Calculated properties

Co substituting for Ni at the Σ3 (111)[1-10] symmetric tilt grain boundary in CsCl-type NiAl (substituting for Ni 2.6 Å from the boundary plane, one solute atom per 0.57 nm²) was studied in r²SCAN (remark: not checked against measurements), where its segregation energy from a substitutional site in bulk NiAl (negative if bound) equals -0.06 eV.

Within r²SCAN, S substituting for Ni at the coincidence interface of NiAl(110) with Si-terminated 3C-SiC(111) (one solute atom per 1.16 nm², matched at 10:14 surface cells, rotated by 10.9°, SiC strained by 1.4% and -0.6%) (remark: not checked against measurements; an idealized interface, with no sites tried inside the SiC) is found to have a segregation energy from a substitutional site in bulk NiAl (negative if bound) (most stable site) of -2.49 eV.

Si substituting for Ni at the coincidence interface of NiAl(110) with bcc Ta(110) (substituting on the most open Ni site, one solute atom per 0.70 nm², matched at 2:3 surface cells, rotated by 0°, Ta strained by 0.1% and 0.1%) was studied in r²SCAN (remark: not checked against measurements; an idealized interface, with no sites tried inside the Ta; an atom of the other material was displaced; the solute relaxes over 1 Å off that site), where its segregation energy from a substitutional site in bulk NiAl (negative if bound) equals -1.66 eV.

S substituting for Al at the coincidence interface of NiAl(110) with two sheets of graphene (substituting on the most compressed Al site, one solute atom per 1.04 nm², matched at 9:20 surface cells, rotated by 30°, graphene strained by 0.8% and -1.2%) was studied in r²SCAN+rVV10 (remark: not checked against measurements; an idealized interface, with no sites tried inside the graphene), where its segregation energy from a substitutional site in bulk NiAl (negative if bound) equals -0.47 eV.

Al-site Mn at the coincidence interface of NiAl(110) on O-terminated α-quartz SiO2(0001) (substitution at the most compressed Al site, coverage one solute per 1.74 nm², 15 and 8 surface cells matched, relative rotation 30°, SiO2 strained 2.9% and 0.8%) was studied in r²SCAN (remark: not checked against measurements; an idealized interface, with no sites tried inside the SiO2; the partner has distorted), where its segregation energy from a substitutional site in bulk NiAl (negative if bound) equals 0.82 eV.

Al substituting for Ni at the coincidence interface of NiAl(110) with Ta-terminated WC-type TaN(0001) (substituting on the most open Ni site, one antisite atom per 1.51 nm², matched at 13:20 surface cells, rotated by 16.1°, TaN strained by 1.5% and -0.6%) was studied in r²SCAN (remark: not checked against measurements; an idealized interface, with no sites tried inside the TaN), where its segregation energy from a substitutional site in bulk NiAl (negative if bound) equals -0.63 eV.